DFT results

intermetallic LuAg2 (I4/mmm) / DFT (r2SCAN) / volume: 20.1 Å³ per atom
rock-salt silicon carbide (Fm-3m) / PET-MAD-S 1.6 (machine-learned potential) / energy relative to the R3m structure: 795.5 meV/atom
HfO2 (Pca21), +0.8% uniaxial strain along [100] / PET-OMat-S (machine-learned potential) / energy relative to the unstrained cell: 0.645 meV/atom / uniaxial stress, positive in tension: 2.265 GPa
lanthanum yttrium sulfide (LaYS3) (P3m1), +1.2% uniaxial strain along [0001] / DFT (PBE) (remark: without LO-TO splitting) / top optical phonon: 280 cm⁻¹